Calculated properties

Q: What does HSE06 give for Co on In's site in bixbyite In2O3 in Ia-3 (charge -1, spin 3/2, on the In site with 6 O at a mean 2.19 Å, about C2 symmetry, nucleus: In with 6 O at 2.15 to 2.21 Å, 3.33 Å from the atom with the most spin, mean of 2 alike) (remark: the isotropic part lacks core polarization)?
A: The smallest-magnitude principal value of the ¹¹⁵In hyperfine tensor is -6.26 MHz, the ¹¹⁵In A-tensor principal component (middle in magnitude) is -6.96 MHz and the A(¹¹⁵In) principal value (largest in magnitude) is -7.51 MHz.

Q: What does HSE06 give for a W atom occupying an In lattice site next to a missing Zn atom in IGZO in P2/m, #10 (Ga and Zn ordered in rows, charge 0, spin 1/2, on the In site with 6 O at a mean 2.19 Å, about C1 symmetry, nucleus: In with 6 O at 2.16 to 2.21 Å, 3.48 Å from the atom with the most spin) (remark: sensitive to the k-mesh; rough, as it's sensitive to the k-mesh; the isotropic part lacks core polarization)?
A: The smallest-magnitude principal value of the ¹¹⁵In hyperfine tensor is 112 MHz, the ¹¹⁵In A-tensor principal component (middle in magnitude) is 112 MHz and the A(¹¹⁵In) principal value (largest in magnitude) is 117 MHz.